C8H26Al2N4 (P-1, triclinic) was studied in rVV10 (remark: doubtful: the cell isn't fully relaxed), where its ΔEf equals -0.23 eV atom⁻¹.
ordered ZnTe0.5S0.25Se0.25 (Cm, monoclinic) was studied in PET-MAD-S 1.6 (machine-learned potential), where its ΔEf equals -0.72 eV atom⁻¹.
Within DFT (r2SCAN), Ru6In5Sn (Cmmm) is found to have a ΔEf of -0.02 eV atom⁻¹.
Within DFT (LDA), C12H10Cl2HgN2O4 (P-1) (remark: doubtful: it includes the strain energy of another functional's geometry) is found to have a ΔEf of -0.44 eV atom⁻¹.